DFT results

OBr<sub>2</sub> in I4<sub>1</sub>/amd, P = 0.5 GPa by r2SCAN+D3(BJ) -> mean atomic volume 22.9 Å3/atom
Ag<sub>2</sub>GeSSe<sub>2</sub> in Cmc2<sub>1</sub>, -2.4% biaxial strain parallel to (001) by r2SCAN meta-GGA -> mean atomic volume 23.7 Å3/atom